Relaxed structures from a DFT study of interstitial H at the P core of the Lomer edge dislocation in InP (F-43m)

They can include metastable forms and reference structures, such as a clean host or a free molecule. Learned potentials proposed many of the starting structures, and made any amorphous part.

The defect in the dipole's cell (HIn280P280, charge +1), relaxed in r2SCAN:
561
Lattice="20.6708 -20.9767 -2.0937 20.6722 20.9767 2.0832 0 0 16.707" pbc="T T T"
In 20.703 -18.765 -0.005
P 22.858 -17.262 -0.006
P 18.728 -17.211 -0.005
In 21.26 -12.779 -0.005
In 25.395 -12.81 -0.006
In 17.207 -12.647 -0.004
In 13.132 -12.445 -0.004
P 27.554 -11.353 -0.007
P 23.346 -11.267 -0.006
P 19.283 -11.204 -0.005
P 11.021 -11.096 -0.004
P 15.233 -11.097 -0.004
In 8.954 -6.914 -0.003
In 13.095 -6.915 -0.003
In 17.19 -6.83 -0.004
In 21.194 -6.755 -0.005
In 25.375 -6.76 -0.007
In 29.616 -6.681 -0.008
In 33.821 -6.66 -0.009
P 11.026 -5.533 -0.003
P 6.935 -5.434 -0.003
P 15.115 -5.432 -0.003
P 19.133 -5.224 -0.005
P 23.249 -5.249 -0.006
P 27.446 -5.207 -0.007
P 35.98 -5.176 -0.009
P 31.711 -5.07 -0.008
In 9.643 -1.231 -0.003
In 12.379 -1.229 -0.003
In 25.345 -1.179 -0.006
In 1.57 -0.768 -0.001
In 5.722 -0.849 -0.002
In 16.278 -0.843 -0.004
In 20.372 -0.821 -0.005
In 29.095 -0.673 -0.008
In 38.708 -0.735 -0.01
In 34.436 -0.647 -0.009
P 20.231 -20.21 2.083
In 23.122 -15.789 2.082
In 19.001 -15.745 2.083
P 21.11 -14.253 2.083
P 25.278 -14.315 2.082
P 17.119 -14.08 2.085
In 19.294 -9.759 2.084
In 23.362 -9.769 2.082
In 27.555 -9.81 2.083
In 11.023 -9.69 2.085
In 15.219 -9.692 2.084
P 8.924 -8.322 2.085
P 13.123 -8.323 2.084
P 17.275 -8.252 2.084
P 25.456 -8.266 2.085
P 21.316 -8.224 2.085
P 29.632 -8.221 2.085
In 11.027 -4.126 2.086
In 7.065 -4.018 2.086
In 14.983 -4.016 2.086
In 18.9 -3.765 2.086
In 23.005 -3.777 2.074
In 27.364 -3.755 2.123
In 36.14 -3.665 2.079
In 31.738 -3.528 2.085
P 9.073 -2.58 2.087
P 12.977 -2.574 2.085
P 5.257 -2.281 2.087
P 16.793 -2.275 2.08
P 20.899 -2.217 2.085
P 38.346 -2.206 2.078
P 29.403 -2.135 2.093
P 34.038 -2.115 2.08
In 8.497 2.003 2.087
In 13.514 2.009 2.087
In 4.209 2.178 2.088
In 17.788 2.188 2.092
In 26.08 2.242 2.112
In 37.284 2.252 2.079
In 29.912 2.761 2.089
In 33.472 2.766 2.086
P 11.011 3.209 2.087
P 6.455 3.609 2.087
P 15.556 3.619 2.086
P 19.751 3.802 2.117
P 23.972 3.772 2.087
P 27.793 4.058 2.073
P 35.579 4.075 2.081
P 31.687 4.473 2.081
In 8.943 8.003 2.086
In 13.097 8.009 2.086
In 17.306 8.193 2.088
In 21.45 8.21 2.087
In 25.506 8.337 2.08
In 29.584 8.531 2.08
P 11.021 9.602 2.086
P 15.15 9.638 2.086
P 19.365 9.718 2.084
P 23.43 9.777 2.082
P 27.484 9.88 2.08
In 25.53 14.146 2.081
In 17.367 14.24 2.084
In 21.519 14.238 2.083
P 23.592 15.749 2.082
P 19.482 15.752 2.083
P 25.118 -2.327 2.192
In 21.891 2.375 2.207
In 20.703 -18.765 4.171
P 22.859 -17.263 4.17
P 18.729 -17.212 4.171
In 21.26 -12.778 4.171
In 25.394 -12.81 4.171
In 17.207 -12.647 4.173
In 13.132 -12.445 4.173
P 27.554 -11.354 4.172
P 23.346 -11.266 4.171
P 19.283 -11.203 4.173
P 11.022 -11.096 4.172
P 15.233 -11.096 4.173
In 8.953 -6.915 4.173
In 13.093 -6.917 4.173
In 17.188 -6.832 4.172
In 25.356 -6.753 4.173
In 21.196 -6.748 4.175
In 29.615 -6.684 4.183
In 33.817 -6.656 4.17
P 11.024 -5.534 4.174
P 6.934 -5.435 4.174
P 15.113 -5.433 4.174
P 19.128 -5.226 4.173
P 23.237 -5.232 4.177
P 27.442 -5.223 4.211
P 35.978 -5.175 4.168
P 31.706 -5.069 4.174
In 9.651 -1.227 4.173
In 12.389 -1.226 4.174
In 1.569 -0.768 4.176
In 5.723 -0.849 4.175
In 16.31 -0.848 4.172
In 20.462 -0.759 4.175
In 24.689 -0.702 4.194
In 28.99 -0.654 4.175
In 38.705 -0.735 4.167
In 34.428 -0.646 4.17
P 7.934 0.614 4.175
P 14.104 0.62 4.171
P 3.753 0.734 4.176
P 18.282 0.741 4.171
P 22.464 0.786 4.165
P 26.712 0.83 4.181
P 36.689 0.828 4.167
P 30.579 1.379 4.172
P 32.811 1.375 4.168
In 11.015 4.802 4.176
In 6.65 5.099 4.176
In 15.376 5.109 4.178
In 19.546 5.25 4.212
In 23.714 5.25 4.181
In 27.693 5.505 4.163
In 35.692 5.509 4.17
In 31.695 5.831 4.169
P 8.916 6.441 4.175
P 13.114 6.446 4.176
P 17.398 6.698 4.186
P 21.598 6.733 4.176
P 25.6 6.903 4.17
P 29.585 7.132 4.166
P 33.8 7.137 4.168
In 11.033 11.158 4.176
In 15.169 11.183 4.175
In 19.354 11.221 4.173
In 23.422 11.226 4.17
In 27.5 11.286 4.168
P 17.266 12.722 4.173
P 25.446 12.724 4.169
P 13.096 12.77 4.175
P 21.403 12.759 4.171
In 19.707 17.238 4.172
In 23.821 17.212 4.17
P 21.838 18.756 4.171
P 20.23 -20.21 6.26
In 23.122 -15.789 6.259
In 19.001 -15.745 6.26
P 21.11 -14.253 6.259
P 25.278 -14.317 6.258
P 17.118 -14.082 6.261
In 19.293 -9.758 6.261
In 23.36 -9.768 6.261
In 27.548 -9.807 6.26
In 11.022 -9.692 6.262
In 15.218 -9.692 6.261
P 8.925 -8.321 6.262
P 13.122 -8.324 6.262
P 17.273 -8.252 6.261
P 25.45 -8.264 6.263
P 21.313 -8.222 6.262
P 29.628 -8.223 6.27
In 11.022 -4.127 6.262
In 7.065 -4.017 6.262
In 14.977 -4.017 6.263
In 18.89 -3.763 6.261
In 23.004 -3.74 6.261
In 27.267 -3.661 6.264
In 36.132 -3.663 6.256
In 31.708 -3.514 6.258
P 9.072 -2.577 6.262
P 12.972 -2.575 6.263
P 5.256 -2.281 6.263
P 16.785 -2.277 6.261
P 20.876 -2.216 6.258
P 25.038 -2.208 6.258
P 38.342 -2.206 6.255
P 29.369 -2.12 6.262
P 34.027 -2.115 6.257
In 8.501 2.003 6.263
In 13.533 2.007 6.261
In 4.21 2.177 6.264
In 17.824 2.187 6.262
In 22.002 2.225 6.27
In 26.1 2.262 6.271
In 37.285 2.251 6.256
In 29.918 2.764 6.261
In 33.471 2.76 6.258
P 11.02 3.205 6.262
P 6.457 3.608 6.263
P 15.58 3.612 6.261
P 19.844 3.727 6.262
P 23.981 3.771 6.261
P 27.811 4.075 6.257
P 35.578 4.072 6.256
P 31.695 4.474 6.257
In 8.944 8.003 6.264
In 13.099 8.009 6.265
In 17.306 8.196 6.274
In 21.454 8.214 6.263
In 25.51 8.338 6.26
In 29.584 8.529 6.255
P 11.021 9.602 6.265
P 15.15 9.64 6.267
P 19.367 9.72 6.263
P 23.435 9.78 6.259
P 27.487 9.882 6.258
In 25.53 14.146 6.258
In 17.366 14.242 6.261
In 21.519 14.239 6.259
P 23.593 15.749 6.259
P 19.482 15.753 6.26
In 20.703 -18.765 8.348
P 22.859 -17.263 8.347
P 18.729 -17.211 8.348
In 21.259 -12.78 8.348
In 25.393 -12.811 8.347
In 17.206 -12.647 8.349
P 27.552 -11.356 8.346
P 23.344 -11.269 8.347
P 19.282 -11.204 8.349
P 15.233 -11.096 8.35
In 17.187 -6.832 8.35
In 21.196 -6.742 8.348
In 25.354 -6.74 8.347
In 29.587 -6.655 8.346
In 33.809 -6.652 8.345
P 19.125 -5.225 8.349
P 23.235 -5.225 8.348
P 27.413 -5.178 8.346
P 35.973 -5.175 8.345
P 31.695 -5.062 8.346
In 16.311 -0.845 8.349
In 20.464 -0.763 8.348
In 24.678 -0.732 8.347
In 38.704 -0.735 8.343
In 28.972 -0.644 8.346
In 34.425 -0.646 8.345
P 14.105 0.618 8.349
P 18.284 0.739 8.348
P 22.476 0.769 8.348
P 26.696 0.825 8.347
P 36.688 0.828 8.343
P 30.578 1.378 8.345
P 32.811 1.376 8.345
In 15.388 5.106 8.349
In 19.584 5.202 8.348
In 23.709 5.245 8.348
In 27.698 5.514 8.346
In 35.691 5.508 8.345
In 31.697 5.83 8.345
P 13.122 6.44 8.35
P 17.428 6.672 8.349
P 21.6 6.732 8.348
P 25.598 6.899 8.346
P 29.591 7.138 8.346
P 33.801 7.138 8.345
In 19.355 11.224 8.349
In 23.423 11.229 8.347
In 27.502 11.287 8.346
P 17.265 12.724 8.35
P 25.447 12.725 8.347
P 21.404 12.761 8.348
In 19.704 17.238 8.348
In 23.82 17.212 8.347
P 21.836 18.755 8.348
In 13.132 -12.445 8.35
P 11.021 -11.096 8.352
In 8.952 -6.916 8.351
In 13.092 -6.918 8.35
P 11.023 -5.534 8.351
P 6.934 -5.434 8.351
P 15.111 -5.434 8.351
In 9.65 -1.227 8.35
In 12.388 -1.225 8.351
In 1.569 -0.768 8.353
In 5.723 -0.849 8.352
P 7.934 0.615 8.351
P 3.752 0.734 8.352
In 11.021 4.8 8.351
In 6.651 5.098 8.352
P 8.919 6.438 8.351
In 11.03 11.158 8.355
In 15.164 11.19 8.351
P 13.091 12.773 8.352
P 20.231 -20.21 10.436
In 23.121 -15.789 10.436
In 19.001 -15.745 10.437
P 21.109 -14.253 10.436
P 25.277 -14.316 10.435
P 17.118 -14.08 10.437
In 19.293 -9.758 10.437
In 23.36 -9.768 10.434
In 27.548 -9.807 10.432
In 11.022 -9.69 10.44
In 15.218 -9.692 10.439
P 8.923 -8.322 10.44
P 13.122 -8.323 10.439
P 17.273 -8.252 10.439
P 25.45 -8.264 10.431
P 21.313 -8.223 10.434
P 29.629 -8.223 10.422
In 11.023 -4.126 10.439
In 7.064 -4.017 10.439
In 14.977 -4.017 10.438
In 18.89 -3.763 10.436
In 23.004 -3.74 10.434
In 27.267 -3.661 10.429
In 36.132 -3.663 10.433
In 31.708 -3.514 10.433
P 9.072 -2.577 10.439
P 12.972 -2.575 10.439
P 5.255 -2.281 10.44
P 16.785 -2.277 10.438
P 20.876 -2.216 10.439
P 25.038 -2.208 10.437
P 38.342 -2.206 10.432
P 29.369 -2.12 10.43
P 34.027 -2.115 10.433
In 8.501 2.003 10.44
In 13.533 2.007 10.438
In 4.21 2.177 10.441
In 17.824 2.187 10.435
In 22.002 2.224 10.426
In 26.1 2.263 10.424
In 37.285 2.251 10.431
In 29.919 2.764 10.43
In 33.471 2.76 10.433
P 11.02 3.205 10.439
P 6.457 3.608 10.44
P 15.58 3.612 10.437
P 19.844 3.727 10.435
P 23.981 3.771 10.434
P 27.811 4.075 10.435
P 35.578 4.072 10.433
P 31.695 4.474 10.434
In 8.942 8.002 10.439
In 13.1 8.006 10.436
In 17.306 8.195 10.425
In 21.454 8.214 10.433
In 25.51 8.338 10.433
In 29.584 8.529 10.436
P 11.023 9.596 10.438
P 15.15 9.639 10.433
P 19.367 9.719 10.435
P 23.435 9.779 10.434
P 27.487 9.882 10.435
In 25.529 14.147 10.435
In 17.362 14.243 10.438
In 21.517 14.239 10.437
P 23.591 15.749 10.436
P 19.48 15.753 10.437
In 20.703 -18.765 12.525
P 22.858 -17.262 12.524
P 18.728 -17.211 12.525
In 21.26 -12.779 12.525
In 25.393 -12.81 12.523
In 17.206 -12.647 12.526
In 13.132 -12.445 12.528
P 27.553 -11.354 12.521
P 23.346 -11.266 12.523
P 19.283 -11.204 12.525
P 11.021 -11.096 12.528
P 15.233 -11.097 12.527
In 8.953 -6.915 12.528
In 13.094 -6.916 12.527
In 17.188 -6.832 12.527
In 25.356 -6.753 12.52
In 21.196 -6.749 12.521
In 29.615 -6.684 12.508
In 33.818 -6.658 12.519
P 11.024 -5.534 12.527
P 6.934 -5.435 12.527
P 15.113 -5.433 12.527
P 19.128 -5.226 12.524
P 23.237 -5.233 12.518
P 27.443 -5.223 12.482
P 35.978 -5.176 12.521
P 31.706 -5.07 12.516
In 9.651 -1.227 12.527
In 12.389 -1.226 12.527
In 1.569 -0.768 12.529
In 5.723 -0.849 12.528
In 16.31 -0.848 12.527
In 20.462 -0.759 12.522
In 24.689 -0.702 12.5
In 28.99 -0.654 12.517
In 38.705 -0.735 12.52
In 34.428 -0.646 12.519
P 7.933 0.614 12.528
P 14.105 0.62 12.528
P 3.752 0.734 12.529
P 18.282 0.741 12.526
P 22.464 0.786 12.531
P 26.711 0.829 12.513
P 36.689 0.829 12.52
P 30.579 1.379 12.519
P 32.811 1.375 12.522
In 11.015 4.801 12.525
In 6.649 5.098 12.528
In 15.376 5.108 12.521
In 19.546 5.25 12.485
In 23.714 5.25 12.514
In 27.693 5.505 12.528
In 35.692 5.509 12.52
In 31.695 5.831 12.522
P 8.916 6.439 12.527
P 13.114 6.444 12.525
P 17.399 6.697 12.512
P 21.598 6.732 12.52
P 25.6 6.903 12.523
P 29.585 7.133 12.525
P 33.8 7.138 12.522
In 11.031 11.158 12.522
In 15.168 11.184 12.523
In 19.353 11.221 12.524
In 23.421 11.226 12.523
In 27.499 11.286 12.524
P 17.264 12.723 12.525
P 25.445 12.724 12.523
P 13.094 12.77 12.524
P 21.402 12.759 12.524
In 19.703 17.238 12.525
In 23.82 17.212 12.524
P 21.836 18.755 12.524
P 25.118 -2.327 14.503
In 21.891 2.375 14.488
P 20.232 -20.21 14.613
In 23.121 -15.789 14.613
In 19 -15.745 14.613
P 21.109 -14.253 14.613
P 25.277 -14.315 14.612
P 17.117 -14.081 14.615
In 19.294 -9.759 14.614
In 23.362 -9.769 14.612
In 27.555 -9.81 14.609
In 11.023 -9.689 14.616
In 15.219 -9.692 14.615
P 8.924 -8.321 14.616
P 13.123 -8.322 14.616
P 17.275 -8.252 14.616
P 25.456 -8.266 14.609
P 21.315 -8.224 14.611
P 29.632 -8.221 14.606
In 11.026 -4.126 14.615
In 7.064 -4.018 14.615
In 14.983 -4.016 14.615
In 18.9 -3.765 14.612
In 23.005 -3.777 14.621
In 27.364 -3.755 14.57
In 36.14 -3.665 14.609
In 31.738 -3.528 14.606
P 9.073 -2.58 14.614
P 12.977 -2.574 14.616
P 5.256 -2.281 14.617
P 16.793 -2.274 14.619
P 20.899 -2.217 14.612
P 38.346 -2.206 14.609
P 29.404 -2.135 14.599
P 34.038 -2.115 14.609
In 8.497 2.003 14.616
In 13.515 2.009 14.612
In 4.209 2.178 14.618
In 17.788 2.187 14.605
In 26.08 2.242 14.582
In 37.284 2.252 14.608
In 29.912 2.761 14.602
In 33.472 2.766 14.605
P 11.011 3.208 14.615
P 6.455 3.608 14.617
P 15.556 3.618 14.613
P 19.751 3.801 14.58
P 23.972 3.772 14.608
P 27.793 4.059 14.619
P 35.579 4.075 14.609
P 31.688 4.473 14.61
In 8.943 8.003 14.615
In 13.097 8.009 14.613
In 17.306 8.193 14.61
In 21.45 8.21 14.608
In 25.506 8.337 14.613
In 29.584 8.531 14.612
P 11.02 9.602 14.613
P 15.15 9.638 14.613
P 19.365 9.718 14.613
P 23.43 9.777 14.612
P 27.484 9.88 14.613
In 25.529 14.146 14.611
In 17.365 14.241 14.614
In 21.518 14.238 14.613
P 23.591 15.749 14.612
P 19.481 15.752 14.613
P 7.931 0.614 16.705
P 14.083 0.624 16.703
H 23.35 0.575 16.701
P 3.752 0.734 16.706
P 18.242 0.748 16.702
P 36.693 0.829 16.697
P 26.776 0.853 16.701
P 22.018 1.093 16.701
P 30.602 1.394 16.699
P 32.83 1.384 16.699
In 11.014 4.802 16.704
In 6.649 5.099 16.705
In 15.372 5.109 16.703
In 19.555 5.242 16.702
In 23.7 5.242 16.701
In 27.689 5.51 16.7
In 35.691 5.509 16.698
In 31.692 5.829 16.699
P 8.915 6.441 16.704
P 13.112 6.447 16.703
P 17.402 6.691 16.702
P 21.596 6.733 16.701
P 25.59 6.896 16.7
P 29.584 7.133 16.699
P 33.797 7.136 16.699
In 11.032 11.158 16.703
In 15.169 11.183 16.703
In 19.354 11.22 16.702
In 23.42 11.226 16.7
In 27.5 11.287 16.7
P 17.266 12.721 16.702
P 25.445 12.723 16.7
P 13.096 12.769 16.702
P 21.402 12.759 16.701
In 19.706 17.238 16.702
In 23.821 17.212 16.701
P 21.837 18.756 16.701
